Computed values

surface reaction Al(CH3)Cl2* → AlCl2* + CH3* on θ-phase CuAl2(101) (Al/Cu termination) by harmonic transition-state theory on RPBE//rev-vdW-DF2 → log10 of the forward rate constant in s⁻¹ (200 °C) 6.7, log10 of the forward rate constant in s⁻¹ (300 °C) 7.6, log10 of the forward rate constant in s⁻¹ (400 °C) 8.3, log10 of the backward rate constant in s⁻¹ (300 °C, per site at unit coverages) 8.4, log10 of the reaction probability per collision from the gas (300 °C) -4.8
elementary step AlH3(N(CH3)3)(ads) → AlH3(ads) + N(CH3)3(ads) on Ru(0001) bearing an Al precoverage of 13.8 nm⁻², surface cell area 1.02 nm² by harmonic transition-state theory on optB88-vdW//rev-vdW-DF2 (remark: the same calculation in rev-vdW-DF2 missed its lab check on clean surfaces' barriers; an adsorbed state may be short-lived; the surface itself rearranges; no saddle, as the path falls straight to the products; may be too fast, as any rise to the separated fragments isn't counted) → log10 of the forward rate constant in s⁻¹ (200 °C) 9.7, log10 of the forward rate constant in s⁻¹ (300 °C) 10.2, log10 of the forward rate constant in s⁻¹ (400 °C) 10.5
reaction Rh(Me-amd)(CO)2* + O* → Rh(Me-amd)(CO)* + CO2* on Rh(111) precovered with 10.2 O per nm², 1.57 nm² cell, Me-amd: N,N'-dimethylacetamidinate by harmonic transition-state theory on rev-vdW-DF2 (remark: this method missed its lab check on clean surfaces' barriers; the barrier may be too high, as the path starts above the reactants' lowest state; the barrier may be too low, as DFT didn't follow the whole path; a lower path may have been missed; DFT didn't follow the whole path; may be too fast, as any rise to the separated fragments isn't counted) → log10 of the forward rate constant in s⁻¹ (200 °C, per site at unit coverages) -1.6, log10 of the forward rate constant in s⁻¹ (300 °C, per site at unit coverages) 1.0, log10 of the forward rate constant in s⁻¹ (400 °C, per site at unit coverages) 2.8
transfer of one iodine atom from AlI3* to the surface, leaving AlI2*, on IrAl(110) (Al/Ir-terminated, 2.9 preadsorbed CH2CHCH2/nm²), surface cell area 1.02 nm² by harmonic transition-state theory on r²SCAN+rVV10//rev-vdW-DF2 (remark: the same calculation in rev-vdW-DF2 missed its lab check on clean surfaces' barriers; the saddle has no imaginary mode on a rigid slab; may be too fast, as any rise to the separated fragments isn't counted) → log10 of the forward rate constant in s⁻¹ (200 °C) 10.2, log10 of the forward rate constant in s⁻¹ (300 °C) 10.6, log10 of the forward rate constant in s⁻¹ (400 °C) 11.0, log10 of the reaction probability per collision from the gas (300 °C, if the layer doesn't block it) 0.0
reaction Ni(CH3NC(CH3)NCH2)(Me-amd)* → Ni(Me-amd)* + CH3NC(CH3)NCH2* on Al-terminated NiAl(100), Me-amd: N,N'-dimethylacetamidinate by harmonic transition-state theory on optB88-vdW//rev-vdW-DF2 (remark: the same calculation in rev-vdW-DF2 missed its lab check on barriers; an earlier saddle may be higher) → log10 of the forward rate constant in s⁻¹ (200 °C) 2.6, log10 of the forward rate constant in s⁻¹ (300 °C) 4.2, log10 of the forward rate constant in s⁻¹ (400 °C) 5.4, log10 of the backward rate constant in s⁻¹ (300 °C, per site at unit coverages) -0.2
the reaction AlCl* → Al* + Cl* on Al/Cu-terminated η2-CuAl(001) (axes b < c < a) by harmonic transition-state theory on RPBE//rev-vdW-DF2 → log10 of the forward rate constant in s⁻¹ (200 °C) 9.2, log10 of the forward rate constant in s⁻¹ (300 °C) 9.8, log10 of the forward rate constant in s⁻¹ (400 °C) 10.2, log10 of the backward rate constant in s⁻¹ (300 °C, per site at unit coverages) 7.8, log10 of the reaction probability per collision from the gas (300 °C) 0.0
reaction O2* → 2 O* on Ir(111) precovered with 2.5 Me-amd per nm², 1.61 nm² cell, Me-amd: N,N'-dimethylacetamidinate by harmonic transition-state theory on r²SCAN+rVV10//rev-vdW-DF2 (remark: the same calculation in rev-vdW-DF2 missed its lab check on clean surfaces' barriers; an adsorbed state may be short-lived) → log10 of the forward rate constant in s⁻¹ (200 °C) 11.8, log10 of the forward rate constant in s⁻¹ (300 °C) 12.0, log10 of the forward rate constant in s⁻¹ (400 °C) 12.2
elementary step Al(CH3)I2* → AlI2* + CH3* on the Al-terminated D0₂₃-ZrAl3(110) slab by harmonic transition-state theory on rev-vdW-DF2 (remark: this method missed its lab check on barriers) → log10 of the forward rate constant in s⁻¹ (200 °C) 12.2, log10 of the forward rate constant in s⁻¹ (300 °C) 12.3, log10 of the forward rate constant in s⁻¹ (400 °C) 12.3, log10 of the backward rate constant in s⁻¹ (300 °C, per site at unit coverages) 11.3, log10 of the reaction probability per collision from the gas (300 °C) 0.0
reaction Ru(Me-amd)2(CO)2* → Ru(CH3NC(CH3)NCH2)(Me-amd)(CO)2* + H* on Al-terminated RuAl(100) precovered with 22.3 Ru per nm², 1.61 nm² cell, Me-amd: N,N'-dimethylacetamidinate by harmonic transition-state theory on optB88-vdW//rev-vdW-DF2 (remark: the same calculation in rev-vdW-DF2 missed its lab check on clean surfaces' barriers; an adsorbed state may be short-lived; the search may have missed a lower arrangement of the layer; may be too fast, as any rise to the separated fragments isn't counted) → log10 of the forward rate constant in s⁻¹ (200 °C) 9.0, log10 of the forward rate constant in s⁻¹ (300 °C) 9.8, log10 of the forward rate constant in s⁻¹ (400 °C) 10.3
reaction Si3H8* → SiH3SiHSiH3* + H* on Ni-terminated δ-Ni2Si(100) (axes b < a < c) precovered with 5.7 CO per nm², surface cell area 1.05 nm² by harmonic transition-state theory on optB88-vdW//rev-vdW-DF2 (remark: the same calculation in rev-vdW-DF2 missed its lab check on clean surfaces' barriers; the layer rearranges into a higher form than its reference, and a lower one may exist; it may split as it lands) → log10 of the forward rate constant in s⁻¹ (200 °C) 8.5, log10 of the forward rate constant in s⁻¹ (300 °C) 9.3, log10 of the forward rate constant in s⁻¹ (400 °C) 9.8
reaction cyclo[CH(SiH)CHCHCHCH]* → (Cp)* + SiH* on Co/Si-terminated CoSi2(110) by harmonic transition-state theory on rev-vdW-DF2 (remark: this method missed its lab check on barriers) → log10 of the forward rate constant in s⁻¹ (200 °C) 7.8, log10 of the forward rate constant in s⁻¹ (300 °C) 8.9, log10 of the forward rate constant in s⁻¹ (400 °C) 9.7, log10 of the backward rate constant in s⁻¹ (300 °C, per site at unit coverages) 4.8
PCH3(ads) → CH3(ads) + P(ads) on the Cu(111) surface by harmonic transition-state theory on rev-vdW-DF2 (remark: this method missed its lab check on barriers) → log10 of the forward rate constant in s⁻¹ (200 °C) -0.3, log10 of the forward rate constant in s⁻¹ (300 °C) 2.0, log10 of the forward rate constant in s⁻¹ (400 °C) 3.6, log10 of the backward rate constant in s⁻¹ (300 °C, per site at unit coverages) 7.7
SiH3CH3* → SiH2CH3* + H* step on Si-terminated TaSi2(10-12) at a CH3 precoverage of 7.9 nm⁻², surface cell area 1.53 nm² by harmonic transition-state theory on optB88-vdW//rev-vdW-DF2 (remark: the same calculation in rev-vdW-DF2 missed its lab check on clean surfaces' barriers; the surface itself rearranges; the layer rearranges into a lower form than its reference; an adsorbed state may be short-lived; the layer has a lower arrangement that the search missed; counts from the reactant's rearranged layer; the top may be too high, as its layer is in a higher form than the reactant's; only an estimate, as no saddle converged) → log10 of the forward rate constant in s⁻¹ (200 °C) 10.4, log10 of the forward rate constant in s⁻¹ (300 °C) 10.8, log10 of the forward rate constant in s⁻¹ (400 °C) 11.1
H transfer to the surface (SiH3CH3* → SiH2CH3* + H*) on the Si-terminated NbSi2(10-12) slab with a preadsorbed Cl layer of 9.1 atoms nm⁻², surface cell area 1.53 nm² by harmonic transition-state theory on RPBE//rev-vdW-DF2 (remark: the surface itself rearranges; an adsorbed state may be short-lived; the layer has a lower arrangement that the search missed; the layer rearranges into a higher form than its reference, and a lower one may exist; the search may have missed a lower arrangement of the layer; may include a further rebuilding of the surface; the barrier may be far too high, as the top wasn't joined to the reactant; getting through the layer probably has a higher barrier; no saddle, as the path falls straight to the products; the reactant is unbound in this method, so this means little) → log10 of the forward rate constant in s⁻¹ (200 °C) 1.9, log10 of the forward rate constant in s⁻¹ (300 °C) 3.4, log10 of the forward rate constant in s⁻¹ (400 °C) 4.4
reaction Al(CH3)2Cl* → Al(CH3)Cl* + CH3* on Al/Sc-terminated Al3Sc(111) precovered with 2.5 (MeCp) per nm², surface cell area 2.03 nm² by harmonic transition-state theory on rev-vdW-DF2 (remark: this method missed its lab check on clean surfaces' barriers; the surface itself rearranges; the layer rearranges into a higher form than its reference, and a lower one may exist; may include a further rebuilding of the surface; may be too fast, as any rise to the separated fragments isn't counted) → log10 of the forward rate constant in s⁻¹ (200 °C) 6.3, log10 of the forward rate constant in s⁻¹ (300 °C) 7.3, log10 of the forward rate constant in s⁻¹ (400 °C) 8.1
SiHCl3* → SiCl3* + H* on the Si-terminated tetragonal WSi2(112) surface with 9.6 CO/nm² preadsorbed, surface cell area 1.24 nm² by harmonic transition-state theory on r²SCAN+rVV10//rev-vdW-DF2 (remark: the same calculation in rev-vdW-DF2 missed its lab check on clean surfaces' barriers; the surface itself rearranges; the layer rearranges into a lower form than its reference; the layer has a lower arrangement that the search missed; the barrier may be far too high, as the path may not begin at the reactant's lowest pose; the saddle has no imaginary mode on a rigid slab; a structure isn't fully relaxed; counts from the reactant's rearranged layer; the top may be too high, as its layer is in a higher form than the reactant's; the search may have missed a lower arrangement of the layer; may include a further rebuilding of the surface; the layer is metastable; the saddle is mainly another motion than the bond's breaking; may be too fast, as any rise to the separated fragments isn't counted) → log10 of the forward rate constant in s⁻¹ (200 °C) -5.4, log10 of the forward rate constant in s⁻¹ (300 °C) -2.4, log10 of the forward rate constant in s⁻¹ (400 °C) -0.2
surface reaction Hf(NH3)Cl_ads → Hf(NH3)_ads + Cl_ads on HfN(100), Hf/N termination by harmonic transition-state theory on rev-vdW-DF2 (remark: this method missed its lab check on barriers) → log10 of the forward rate constant in s⁻¹ (200 °C) 5.1, log10 of the forward rate constant in s⁻¹ (300 °C) 6.3, log10 of the forward rate constant in s⁻¹ (400 °C) 7.2
decomposition of CH3CH(CH2)NC(CH2)NCH(CH3)CH3* into CH3CH(CH3)NC(CH2)NCH(CH2)CH2* and H* over Ni/Si-terminated NiSi(010) (lattice constants ordered b < a < c) by harmonic transition-state theory on optB88-vdW//rev-vdW-DF2 (remark: the same calculation in rev-vdW-DF2 missed its lab check on barriers; the surface itself rearranges) → log10 of the forward rate constant in s⁻¹ (200 °C) 2.6, log10 of the forward rate constant in s⁻¹ (300 °C) 4.4, log10 of the forward rate constant in s⁻¹ (400 °C) 5.6
H transfer to the surface (Si2H6* → SiH3SiH2* + H*) on the Si-terminated Mo3Si(110) slab with a preadsorbed O layer of 17.0 atoms nm⁻², surface cell area 1.35 nm² by harmonic transition-state theory on optB88-vdW//rev-vdW-DF2 (remark: the same calculation in rev-vdW-DF2 missed its lab check on clean surfaces' barriers; the surface itself rearranges; the layer rearranges into a lower form than its reference; it may split as it lands; the layer has a lower arrangement that the search missed; the barrier may be too high, as the path starts above the reactants' lowest state; counts from the reactant's rearranged layer; the top may be too high, as its layer is in a higher form than the reactant's; the search may have missed a lower arrangement of the layer; may include a further rebuilding of the surface) → log10 of the forward rate constant in s⁻¹ (200 °C) -34.6, log10 of the forward rate constant in s⁻¹ (300 °C) -26.4, log10 of the forward rate constant in s⁻¹ (400 °C) -20.6
elementary step *AlCl + *H → *Al + *HCl on the Al-terminated (10-11) surface of Ni2Al3 by harmonic transition-state theory on RPBE//rev-vdW-DF2 (remark: probably too high; only an estimate, as no saddle converged) → log10 of the forward rate constant in s⁻¹ (200 °C, per site at unit coverages) -10.1, log10 of the forward rate constant in s⁻¹ (300 °C, per site at unit coverages) -5.8, log10 of the forward rate constant in s⁻¹ (400 °C, per site at unit coverages) -2.8, log10 of the backward rate constant in s⁻¹ (300 °C, per site at unit coverages) 11.1
the reaction Si3H8* → SiH3SiHSiH3* + H* on Co/Si-terminated CoSi(100) precovered with 2.6 acac per nm², 1.56 nm² cell, acac: acetylacetonate by harmonic transition-state theory on RPBE//rev-vdW-DF2 (remark: an adsorbate has partly split; it may split as it lands) → log10 of the forward rate constant in s⁻¹ (200 °C) 10.9, log10 of the forward rate constant in s⁻¹ (300 °C) 11.3, log10 of the forward rate constant in s⁻¹ (400 °C) 11.6
reaction cyclo[CH2CH2CH2CHCHCH]* → chd* + H* on Si/Ti-terminated C54-TiSi2(131) (axes a < b < c), chd: 1,3-cyclohexadiene by harmonic transition-state theory on r²SCAN+rVV10//rev-vdW-DF2 (remark: the same calculation in rev-vdW-DF2 missed its lab check on barriers) → log10 of the forward rate constant in s⁻¹ (200 °C) 9.7, log10 of the forward rate constant in s⁻¹ (300 °C) 10.2, log10 of the forward rate constant in s⁻¹ (400 °C) 10.5, log10 of the backward rate constant in s⁻¹ (300 °C, per site at unit coverages) 10.3
AlI* → Al* + I* bond scission on Al/Rh-terminated RhAl (110) pre-covered with 8.9 O nm⁻², surface cell area 1.01 nm² by harmonic transition-state theory on r²SCAN+rVV10//rev-vdW-DF2 (remark: the same calculation in rev-vdW-DF2 missed its lab check on clean surfaces' barriers; the surface itself rearranges; may include a further rebuilding of the surface) → log10 of the forward rate constant in s⁻¹ (200 °C) 2.7, log10 of the forward rate constant in s⁻¹ (300 °C) 4.4, log10 of the forward rate constant in s⁻¹ (400 °C) 5.6, log10 of the backward rate constant in s⁻¹ (300 °C, per site at unit coverages) 3.2
MoOCl4* dissociation to MoOCl3* + Cl* over Cl-precovered (6.5 nm⁻²), Si-terminated tetragonal MoSi2(112), surface cell area 1.24 nm² by harmonic transition-state theory on optB88-vdW//rev-vdW-DF2 (remark: the same calculation in rev-vdW-DF2 missed its lab check on clean surfaces' barriers; the surface itself rearranges; the layer rearranges into a higher form than its reference, and a lower one may exist; an adsorbed state may be short-lived; the saddle has no imaginary mode on a rigid slab; may include a further rebuilding of the surface; may be too fast, as any rise to the separated fragments isn't counted) → log10 of the forward rate constant in s⁻¹ (200 °C) 1.3, log10 of the forward rate constant in s⁻¹ (300 °C) 2.8, log10 of the forward rate constant in s⁻¹ (400 °C) 3.9